| formula | space group | method | remark | hole mass (harmonic mean over directions) [m_e] |
|---|---|---|---|---|
| S$_2$SeSr$_2$ | C2/m | DFT-r2SCAN | - | 0.726 |
| Mg2FeH6 | Fm-3m | vdW-DF | doubtful | 6.364 |